1. grain boundary diffusion of Mo in bcc W along the Σ3(111)[1-10] symmetric tilt boundary: RPBE (remark: the same calculation in r2SCAN missed its lab check) diffusion barrier of the Mo_WV_W pair along [1-10] 0.71 eV, diffusion barrier of the Mo_WV_W pair along [11-2] 0.71 eV, Em of the Mo interstitial/interstitialcy along [1-10] 1.44 eV, Em of the Mo interstitial/interstitialcy along [11-2] 1.44 eV